Computed values

- Zn2SeTe (space group P3m1): LDA minimum optical phonon frequency ω_min at the Γ point (imaginary modes negative) 45.14 cm-1
- Hf2ZrGeO8 (space group Pmm2): LDA formation energy from the elements -3.33 eV per atom